We ran DFT (r2SCAN) on an In atom (bonded to 5 O at 2.13 to 2.19 Å) in amorphous InGaZnO4 (cooled at 3 K/ps) (defect-free, quenched sample 7) (remark: such values missed their lab check, which had only other elements; a learned potential made the glass; the sign means little, as η is near 1) and found that its quadrupole coupling constant C_Q of ¹¹⁵In is 94 MHz and its η (EFG) is 0.90.